First-principles data

Crystal; Case; Functional; Remark; Atoms-in-molecules (AIM) charge on the S undergoing attack [e]; AIM charge on the departing sulfur atom [e]; Bader charge of the molecule-derived O [e]; Bader effective charge of the H atom that undergoes transfer [e]
GeS2 with an amorphous structure; reaction S-S + H2O → S-OH + H-S of one molecule with one S-S bond, at one 2.05 Å bond picked for a low product, with the attacked S bonded to 2 S, and the leaving S to 1 S and 1 Ge at an angle of 98° to the bond, at the transition state; r2SCAN+rVV10; a learned potential made the glass; 0.26; -0.80; -1.09; 0.56